DFT results

Within DFT-PBE, YbZnAlH (space group P4/nmm) is found to have a volume per atom of 15.6 Å3/atom. Within DFT-r2SCAN, Zr$_5$Sb$_3$P (space group No. 193) is found to have a volume per atom of 21.0 Å3/atom.